Crystal & Space group & System & Functional & Remark & Result \\
\hline
zinc-blende GaAs & F-43m & interstitial H, charge -1, atom: As with 4 Ga at 2.44 to 2.91 Å, 4.6 Å from the defect & PBEsol ΔSCF on r2SCAN geometries & such values missed their lab check; one k-point can split like atoms by about 0.3 eV & EB(As 3d) − EB(As 3d, perfect crystal) -0.62 eV \\
amorphous Al2O3 capped with amorphous ZrO2 & - & Al atom (bonded to 4 O at 1.82 to 2.05 Å; 1.8 Å from the defect's centre; 0.1 Å into the amorphous Al2O3 from the interface) at an O vacancy (charge 0; 0.6 Å into the amorphous ZrO2 from the interface) in a stack & r2SCAN ΔSCF on HSE06 geometries & atoms' shifts narrowly missed their lab check; one small model of the interface; the frozen core made Al's shifts 12% off in test molecules & Al 2p BE shift vs. the same atom without the defect -0.76 eV \\
an α-In2Se3-type monolayer of Ga2Se3 & - & at +2% biaxial strain, relaxed from a polar start, fourfold metal below and sixfold above & DFT-PBEsol & not checked against measurements & Ev vs. top-surface vacuum level -6.165 eV; energy of the conduction band bottom with the top-side vacuum level set to zero -5.286 eV \\
cleavage of adsorbed SiFI into adsorbed SiI and one F adatom on the Si-terminated (021) face of TiSi2 in the C49 structure (lattice constants ordered a < c < b) & - & - & optB88-vdW//rev-vdW-DF2 & not checked against measurements & reaction energy with each species adsorbed separately -0.16 eV \\
β-gallium sesquioxide & C2/m & P_O defect, charge 0, spin 1/2, on the O site with 3 Ga at a mean 1.91 Å, about Cs symmetry, nucleus: O with 3 Ga at 1.85 to 1.95 Å, 2.83 Å from the atom with the most spin, mean of 2 alike & r2SCAN on HSE06 geometries & this charge is never the stable one & eQV_zz/h at the ¹⁷O nucleus 5.10 MHz; net spin within the atom's Voronoi cell 0.061 electrons \\
amorphous In-Ga-Zn oxide (In:Ga:Zn = 1:3:2) & - & O atom (of those within 4 Å) whose 1s level changes most at interstitial H (charge -1) & HSE06 on r2SCAN geometries & such values missed their lab check; a learned potential made the glass; some sites aren't minima in HSE06; some sites include a lasting rearrangement of the glass; most sites probably have a lower form & size of the quadrupole coupling C_Q of ¹⁷O (mean over the 3 sites where it's bonded to 1 In, 1 Ga and 2 Zn) 3.03 MHz \\
WSi2 & I4/mmm & C11b structure, in biaxial tension in (001), equal strains in the plane, free along its normal & DFT-r2SCAN & - & lowest vibrational frequency of a small supercell biaxially strained by 8% (rigid translations removed, imaginary shown as negative) 2.37 THz; lowest vibrational frequency of a small supercell biaxially strained by 12% (rigid translations removed, imaginary shown as negative) -0.45 THz \\
Ag adatom on free-standing 1H-WSe2 monolayer with a W monovacancy & - & - & HSE06+rVV10 on r2SCAN+rVV10 geometries & not checked against measurements; leaving the opening costs more & Ea for penetration of the sheet from above, from the landing site 0.06 eV; Eb(bottom→top) through the sheet, referenced to the landing site 0.06 eV \\
HCN adsorbed on Si-terminated PtSi(011) (axes b < a < c) & - & - & RPBE//rev-vdW-DF2 & the same calculation in rev-vdW-DF2 missed its lab check & chemisorption or physisorption energy (negative if bound) -0.76 eV; formation energy relative to CH4(g), NH3(g) and H2(g) 2.44 eV \\
elemental silicon & - & Ni_Si defect, spin state with total moment 1 μB for defect charge +1 and 0 μB for defect charge 0 & DD-r2SCAN & the spin is unsure; a lower electronic state was found; such values missed their lab check & emission linewidth at 0 K for electron capture by the +1 charge state 0.10 eV \\
the aqueous cleavage of the Si-O bond of SiH(SiH3)2-OH (a cluster model of silicon) by H3PO4 & - & 3 further explicit waters, etchant at 1 mol/L, direct path with no adduct & LC-ωPBE-D3(BJ)/SMD//B3LYP-D4 & this method missed its lab check & free energy of the pre-reaction complex with respect to the isolated reactants at 25 °C 28.3 kJ/mol; ΔG‡ relative to separated reactants (Si-O forming, Si-O breaking, 3 H transfers, 25 °C) 54.0 kJ/mol; Gibbs energy ΔG of the post-reactive complex relative to the reactants at infinite separation (25 °C) 10.2 kJ/mol \\
hexagonal hafnium metal & P6_3/mmc & migration of the hydrogen interstitial, highest saddle point along the three-dimensional migration path, H with 3 Hf in its first coordination shell & DFT-r2SCAN & rough, from a coarse k-mesh & defect relaxation volume 4.2 Å3 \\
cubic scandium trialuminide & Pm-3m & germanium on a scandium site at an antiphase domain boundary lying on (111), fault vector 1/2[1-10] & r2SCAN (VASP) & - & ΔV_rel at a site remote from the fault plane 1.2 Å3 \\
phosphorus–gallium neutral-atom pair in isolation & - & ΔE = E_pair − ΣE_atom, lowest electronic state identified & scalar-relativistic LDA & not checked against measurements & interatomic potential energy U(r) at r = 1.1 Å 40.82 eV; interatomic potential energy U(r) at r = 1.2 Å 25.86 eV; interatomic potential energy U(r) at r = 1.3 Å 15.80 eV; interatomic potential energy U(r) at r = 1.4 Å 8.991 eV; interatomic potential energy U(r) at r = 1.5 Å 4.433 eV; interatomic potential energy U(r) at r = 1.6 Å 1.462 eV \\
bcc Mo(110) / 9 atomic planes of O-terminated monoclinic MoO2(010) / bcc Mo(110) junction & - & bottom-to-top order, 12:3:12 commensurate interface supercell (surface cells per layer), max. strain 2.8%, layer-to-layer twist of close-packed rows 12°, then 12° & DFT-r2SCAN & an idealized interface; a layer is distorted or partly rebuilt; a lower structure may exist & lower-interface interlayer spacing, Mo–MoO2 1.39 Å; shortest Mo-O distance across the bottom MoO2/Mo interface 1.98 Å; shortest Mo-Mo distance (between the lower Mo and the MoO2) 2.60 Å \\
polar orthorhombic (Pca21) Hf0.5Zr0.5O2 with Ce on 6.25% of the cation sites & - & stress-free, one quasi-random Hf15Zr15Ce2O64 cell & r2SCAN+rVV10 & not checked against measurements & orientationally averaged ε∞ 5.03 \\
4H-SiC & P63mc & Si on C's site next to interstitial C, 4H polytype, charge 0, C1 symmetry, local vibrational mode: the 2nd highest of 3 & DFT-r2SCAN & may lie within the host's longitudinal optical band & ω_harm 1010 cm⁻¹; harmonic LVM frequency (defect carbon as ¹³C instead of ¹²C) 991 cm⁻¹; harmonic wavenumber for ¹²C → ¹³C substitution at a site 1.48 Å from the C atom of the defect 998 cm⁻¹ \\
orthorhombic Pca21 ZrO2 in which La atoms clustered next to one another take 12.5% of the metal sites and 3.12% of the O atoms are removed to balance the charge & - & fully relaxed Zr28La4O62 supercell, single-domain, x_1 along the long axis and x_3 along P, with P referenced to fluorite & r2SCAN+rVV10 & the polar phase is strongly distorted & piezoelectric tensor component e33 at fixed internal coordinates 0.49 C/m2; e33, ionic part 0.74 C/m2; clamped-ion elastic modulus C33 412 GPa \\
zinc blende SiGe & - & Ta_i defect, ordered alloy, lowest-energy configuration along the migration path & DFT-HSE06 & not checked against measurements & lowest principal value of the defect elastic dipole, q = +1, Fermi energy at the valence-band maximum (expansion positive) 5.8 eV; intermediate principal value of the elastic dipole tensor (positive = expansive) for charge state +1, Fermi level at the VBM 6.1 eV; largest principal value of the elastic dipole tensor in charge state +1 with the Fermi level at the VBM (positive for lattice expansion) 6.1 eV \\
amorphous indium gallium zinc oxide with In:Ga:Zn = 1:1:4 & - & - & DD-PBE0 & a learned potential made the glass & electronic dielectric constant ε∞ 3.67 \\
Al(CH3)I adsorbed on Al-terminated Al3Ti(110) & - & - & rev-vdW-DF2 & - & Bader net charge Q_ads -0.50 e; ΔΦ upon adsorption (1 adsorbate per 1.4 nm²) 0.15 eV; highest unscaled harmonic adsorbate frequency ω_max 3007 cm⁻¹ \\
perovskite-phase LaAlO3 & - & stress-free, space group Imma, pseudocubic axes a ≤ b ≤ c & DFT-PBEsol & - & lattice parameter along the a axis 3.770 Å; unit-cell edge length b 3.784 Å; cell parameter along the c axis 3.784 Å; volume per formula unit 53.98 Å3 \\
cubic boron nitride & F-43m & hexagonal stacking band of 4 layers on (111), both boundaries taken together & HSE06 on r2SCAN geometries & not checked against measurements & fault energy per unit area 436 mJ/m² \\
a-InGaZnO4 model prepared by cooling at 3 K/ps & - & O atom (bonded to 1 In, 2 Ga and 1 Zn; 2.79 Å from the defect) at interstitial H (charge +1; as a hydroxyl; nearest metals Ga at 2.5 Å, Zn at 2.7 Å, Zn at 2.7 Å, In at 2.8 Å and Zn at 2.8 Å) & DFT-r2SCAN & not checked against measurements; a learned potential made the glass; without the cell's charged background, about 0.2 eV higher per unit of positive charge; with the core hole its sign may differ & initial-state O 1s core-level shift (CLS) from the mean O binding energy in the defect-free film 0.47 eV; initial-state oxygen 1s core-electron binding energy minus that of the same atom without the defect 0.01 eV \\